DFT results

PBEsol predicts that Si2CGe in #8 has a density of states within about 0.4 eV of the Fermi level of 0.128 states/eV per atom.